First-principles data

Compound & Space group & Case & Theory & Average outward movement of the atoms coordinating the defect site [Å] & Largest displacement magnitude among host-lattice atoms [Å] \\
\hline
ordered Hf₀.₅Zr₀.₅GeO₄ & I4̄, no. 82 & neutral Ge vacancy (V_Ge) (site 1 of 2), 24-atom host supercell & r²SCAN & 0.132 & 0.142 \\
ordered Cd₀.₅Hg₀.₅S₀.₅Se₀.₅ & R3m, no. 160 & neutral Cd antisite on the Hg site (Cd_Hg), 28-atom host supercell & PBE & -0.022 & 0.024 \\
Rb₃InS₃ & C2/m, no. 12 & neutral In vacancy (V_In), 28-atom host supercell & PBEsol & -0.128 & 1.144 \\
La₃Sc₂InN₆ & P3m1, no. 156 & neutral N vacancy (V_N) (site 6 of 6), 36-atom host supercell & PBE & 0.246 & 0.262 \\
Mg₃Al₂O₆ & R3m, no. 160 & neutral Mg vacancy (V_Mg) (site 2 of 3), 44-atom host supercell & r²SCAN & 0.211 & 0.247 \\
InGa₂P₃ & I4̄m2, no. 119 & neutral P antisite on the Ga site (P_Ga), 30-atom host supercell & PBEsol & 0.033 & 0.120 \\
PbAlS₂F & P4/mmm, no. 123 & neutral F vacancy (V_F), 30-atom host supercell & PBEsol & 0.202 & 0.202 \\
In2Ga2S3Se & P3m1 & neutral Ga vacancy (site 2 of 2), 32-atom cell & PBE+D3(BJ) & -0.538 & 1.218 \\
Mo₃Fe₃Al₂C₂ & P4̄m2, no. 115 & neutral Al antisite on the Mo site (Al_Mo) (site 1 of 2), 30-atom host supercell & PBE & -0.051 & 0.091 \\
InAlAs2 & R3m & neutral As vacancy (next to 1 Al and 3 In), 32-atom cell & PBEsol & -0.240 & 0.331 \\
ordered Ge₂.₅Si₀.₅C & P3m1, no. 156 & neutral Ge vacancy (V_Ge) (next to 3 Ge and 1 Si), 32-atom host supercell & PBEsol & -0.427 & 0.521 \\
P-Ti₃AlC & - & neutral C antisite on the Al site (C_Al), 35-atom host supercell & PBEsol & 0.012 & 0.079 \\
ordered LiTa₀.₅Nb₀.₅O₃ & R3, no. 146 & neutral Nb antisite on the Ta site (Nb_Ta), 40-atom host supercell & PBEsol & -0.001 & 0.026 \\
CaMg₃H₈ & Immm, no. 71 & neutral H vacancy (V_H) (next to 1 Ca, 1 H and 2 Mg), 24-atom host supercell & r²SCAN & 0.024 & 0.190 \\
rock-salt SnSe & Fm-3m & neutral Sn-on-Se antisite, 32-atom cell & PBEsol & 0.020 & 0.020 \\
ordered HfNiSi₀.₇₅Ge₀.₂₅ & P4̄3m, no. 215 & neutral Ni antisite on the Hf site (Ni_Hf) (site 1 of 2), 24-atom host supercell & PBE & -0.081 & 0.081 \\